At the DFT-r2SCAN level, AgInMgPt (F-43m) shows a permittivity at 633 nm (ε1) of -7.5 and a permittivity at 633 nm (ε2) of 4.6.
At the DFT-r2SCAN level, ordered LaZn2In0.5Al1.5 (P-4m2) shows a permittivity at 633 nm (ε1) of 2.3 and a permittivity at 633 nm (ε2) of 27.
According to DFT-r2SCAN, Au4In7Mg3 (C2/m) has a permittivity at 633 nm (ε1) of -27 and a permittivity at 633 nm (ε2) of 23.
According to DFT-r2SCAN, Cu3Mg2Sc (P4/mmm) has a permittivity at 633 nm (ε1) of -11 and a permittivity at 633 nm (ε2) of 11.
At the DFT-r2SCAN level, Ga4InIrLa (P4/mmm) shows a permittivity at 633 nm (ε1) of -3.7 and a permittivity at 633 nm (ε2) of 19.
According to DFT-r2SCAN, Mg3Rh3Sb (R-3m) has a permittivity at 633 nm (ε1) of -2.0 and a permittivity at 633 nm (ε2) of 22.
According to DFT-r2SCAN, Sr2MgCuZn2 (Ibam) has a permittivity at 633 nm (ε1) of -8.5 and a permittivity at 633 nm (ε2) of 15.
At the DFT-r2SCAN level, N2PSiTi4 (P-6m2) shows a permittivity at 633 nm (ε1) of -1.9 and a permittivity at 633 nm (ε2) of 26.
According to r2SCAN+rVV10, As3GeLa6P2 (C2/m) has a permittivity at 633 nm (ε1) of 5.6 and a permittivity at 633 nm (ε2) of 7.7.
At the DFT-r2SCAN level, Ba2Pt6GaSb (C2/m) shows a permittivity at 633 nm (ε1) of 2.1 and a permittivity at 633 nm (ε2) of 20.
According to DFT-r2SCAN, Sn4Y3 (Cmcm) has a permittivity at 633 nm (ε1) of 2.1 and a permittivity at 633 nm (ε2) of 19.
At the DFT-r2SCAN level, PtTi2Zn (I4/mmm) shows a permittivity at 633 nm (ε1) of -4.1 and a permittivity at 633 nm (ε2) of 14.
According to DFT-r2SCAN, Ba2Mg6Si3 (P-62m) has a permittivity at 633 nm (ε1) of 12 and a permittivity at 633 nm (ε2) of 16.
At the DFT-r2SCAN level, Ga3PtZr3 (C2/m) shows a permittivity at 633 nm (ε1) of 0.95 and a permittivity at 633 nm (ε2) of 19.
According to DFT-r2SCAN, ordered Mg0.5Zn0.5Ga (P4/mmm) has a permittivity at 633 nm (ε1) of -39 and a permittivity at 633 nm (ε2) of 25.
At the DFT-r2SCAN level, CaIr4Sn6 (I-42m) shows a permittivity at 633 nm (ε1) of 18 and a permittivity at 633 nm (ε2) of 8.6.